Computed values

Formula  Symmetry  Method  Remark  B/G  Longitudinal wave speed cL [km s⁻¹]  Shear-wave speed cs [km s⁻¹]  Debye-averaged speed of sound [km s⁻¹]  Debye temperature θD [K]  Minimum phonon thermal conductivity [W/(m K)]  lab value
tetragonal TiSiSe  P4/nmm  r2SCAN  metallic, and in good metals electrons carry most of the heat  1.16  4.79  3.03  3.34  383  0.90  -
triclinic C14H26Mo2N3NaO17  P1  r2SCAN+U+rVV10  -  2.15  3.94  2.11  2.36  338  1.1  -
orthorhombic V2Ni3Ga  Cmmm  r2SCAN  metallic, and in good metals electrons carry most of the heat  2.54  5.94  3.02  3.38  438  1.3  -
tetragonal Y2RhAuC  P4/mmm  r2SCAN  metallic, and in good metals electrons carry most of the heat  2.10  4.88  2.63  2.94  327  0.79  -
orthorhombic molybdenum boron carbide  Cmcm  r2SCAN  metallic, and in good metals electrons carry most of the heat  1.70  8.30  4.76  5.29  723  2.1  Debye temperature = 529 K (complex orthorhombic, calorimetric, nominal composition)
Mg3ZrZn4  P4/mmm  r2SCAN  metallic, and in good metals electrons carry most of the heat  1.56  5.11  3.01  3.33  383  0.92  -
monoclinic Sr8CoMn2N8  C2/m  r2SCAN  metallic, and in good metals electrons carry most of the heat  1.89  5.00  2.79  3.10  348  0.83  -
cubic Y12Ni6Au  Im-3  r2SCAN  metallic, and in good metals electrons carry most of the heat  2.92  3.76  1.82  2.05  212  0.50  -
VFeB  P-62m  r2SCAN  metallic, and in good metals electrons carry most of the heat  1.33  8.52  5.22  5.76  810  2.4  -
hexagonal Ta6MnGa2  P-62m  r2SCAN  metallic, and in good metals electrons carry most of the heat  2.33  4.78  2.50  2.80  327  0.84  -
tetragonal Pd2AuAl2  P4/mbm  r2SCAN  metallic, and in good metals electrons carry most of the heat  3.20  4.64  2.18  2.45  295  0.82  -
monoclinic Sr3CuMnO6  C2/c  r2SCAN+U  -  1.75  6.01  3.42  3.80  479  1.3  -
monoclinic Sr7Ru4O19  C2/m  r2SCAN  -  2.06  5.59  3.04  3.39  431  1.2  -
monoclinic Pb2Ni(PO4)2  P2_1/c  r2SCAN+U  -  2.10  4.25  2.29  2.56  321  0.87  -
InSb2Se  Pm  r2SCAN+rVV10  metallic, and in good metals electrons carry most of the heat  1.99  3.21  1.76  1.96  191  0.40  -
hexagonal YAgSi  P-62m  r2SCAN  metallic, and in good metals electrons carry most of the heat  1.58  5.29  3.10  3.43  377  0.87  -
trigonal Zr2NiCu3Al2  P3m1  r2SCAN  metallic, and in good metals electrons carry most of the heat  1.91  6.04  3.35  3.74  450  1.2  -
orthorhombic BaCa2RhO5  Immm  r2SCAN  -  1.80  6.53  3.69  4.10  510  1.3  -
monoclinic C3HClS3  P2_1/c  r2SCAN+rVV10  -  2.30  3.10  1.63  1.82  208  0.52  -
monoclinic YNiCu11  C2/m  r2SCAN  metallic, and in good metals electrons carry most of the heat  2.74  5.01  2.48  2.79  355  1.0  -
cubic Ba2YAuO6  Fm-3m  r2SCAN  -  1.77  5.80  3.30  3.66  445  1.1  -
Sc2AgAl  Fm-3m  r2SCAN  metallic, and in good metals electrons carry most of the heat  2.07  5.47  2.96  3.31  363  0.86  -
double perovskite La2CoTiO6  -  r2SCAN+U  -  2.22  6.40  3.39  3.79  488  1.4  -
tetragonal MgVPd4  P4/mmm  r2SCAN  metallic, and in good metals electrons carry most of the heat  2.61  4.89  2.46  2.76  334  0.90  -
SrNiPdGa2  I-4m2  r2SCAN  metallic, and in good metals electrons carry most of the heat  3.90  3.66  1.60  1.81  201  0.53  -
orthorhombic potassium tetrahydrogallate  Pnma  r2SCAN  -  1.81  3.30  1.86  2.07  251  0.65  -
Gd3MgO  Pm-3m  r2SCAN  metallic, and in good metals electrons carry most of the heat  1.68  4.06  2.34  2.60  270  0.59  -
triclinic C7H7Ag2BrO8S  P-1  r2SCAN+rVV10  -  3.18  3.52  1.66  1.87  248  0.76  -
cubic Lu4Os7Ge6  Im-3m  r2SCAN  metallic, and in good metals electrons carry most of the heat  1.98  4.64  2.55  2.84  332  0.84  -
monoclinic Cu2InAlSe2S2  C2  r2SCAN  -  2.51  4.83  2.46  2.76  296  0.71  -
monoclinic Y3Ni2Si4  C2/m  r2SCAN  metallic, and in good metals electrons carry most of the heat  1.72  6.29  3.60  4.00  451  1.1  -
orthorhombic MgMnSe2  Pna2_1  r2SCAN+rVV10  -  3.50  4.33  1.97  2.22  225  0.53  -